First-principles data

WO₃ (Pm3̄m), neutral oxygen vacancy, O-rich growth conditions; DFT-r2SCAN (remark: Another defect let the crystal relax to a form that is 32 meV per atom lower, so the crystal is unstable at 0 K, and these numbers are for the undistorted form); formation energy 2.10 eV
ZnCuYAs₂(112̄0) surface (P3m1), ZnCuYAs2 termination above ZnCuYAs2; DFT-r2SCAN; mean tensile surface stress (τ11 + τ22)/2 0.6 N/m
CuPt-ordered In₀.₅Ga₀.₅P (R3m), phosphorus vacancy, Wyck. 3a, frac. coords. 0 0 0.62; r2SCAN with HSE06 band edges; (1+/0) defect level above the top of the valence band 0.87 eV; (1+/0) defect level below the bottom of the conduction band 0.62 eV; (0/1-) defect level above the top of the valence band 1.03 eV; (0/1-) defect level below the bottom of the conduction band 0.45 eV
B₂AsP (P4̄m2), oxygen atom occupying a phosphorus lattice site; DD-RSH-CAM; (1+/0) defect level above the top of the valence band 0.61 eV; (1+/0) defect level below the bottom of the conduction band 1.17 eV
monoclinic HfO₂ (P2₁/c), yttrium atom occupying a hafnium lattice site paired with a lithium interstitial defect; DFT-r2SCAN (remark: some electrons of Y_Hf–Li_i(-2) may be the host's own); (0/2-) defect level above the top of the valence band 4.79 eV
δ-WN, neutral nitrogen vacancy, N-rich growth conditions; DFT-r2SCAN; formation energy -0.36 eV
Ga₂CuNb(001) surface (P4/mmm), half a layer of Ga termination above NbCu; DFT-r2SCAN; surface formation energy 2.09 J m-2
BaZn2Si2O7 (Cmcm), (111) surface, ending in Ba over 2 O; DFT-r2SCAN; energy of filled surface states above the top of the valence band 0.14 eV; mean tensile surface stress (τ11 + τ22)/2 -0.2 N/m
4H-SiC (P6₃mc), potassium atom occupying a carbon lattice site, 2b site (1/3, 2/3, 0.44); DFT-HSE06 (remark: further charges may be stable); emission linewidth at room temperature for electron capture by the +2 charge state 0.33 eV
CsCN5 (P21/c), (011) surface, ending in N over CsN, from the bulk band edges; DFT-HSE06; electron affinity (EA) 3.15 eV
n = 2 Ruddlesden–Popper Hf₂Ba₃S₇(101) surface, half a layer of Ba termination above S; r2SCAN+rVV10; vertical relaxation of surface barium (negative towards the centre of the slab) -0.47 Å
Ca₀.₂₅Y₀.₇₅B₆ (Pm3̄m), random substitutional alloy; DFT-r2SCAN; mixing energy -6.5 meV/atom; mixing enthalpy interaction parameter -0.242 eV per shared site; mass per unit volume 3.41 g/cm3; unit-cell volume increase over the Vegard value -0.2 %
AgZr₄C₃ (P6₃/mmc), neutral silver vacancy, Ag-rich growth conditions; DFT-r2SCAN; formation energy 0.98 eV
ZrK₂Si₃O₉ (P6₃/m), aluminum atom occupying a zirconium lattice site; r2SCAN with HSE06 band edges (remark: further charges may be stable); N_unpaired (q = 0) 1; N_unpaired (q = -1) 0.00
GeO (Pca2₁), native germanium interstitial, defect formation energy minimized over growth conditions; r2SCAN+rVV10 with HSE06 band edges; formation energy (EF = Eg/2) 2.81 eV
IrSbS (Pbca), phosphorus atom occupying a sulfur lattice site, defect formation energy minimized over growth conditions; r2SCAN with HSE06 band edges (remark: further charges may be stable); E_f(q = -1, EF = E_VBM) 1.81 eV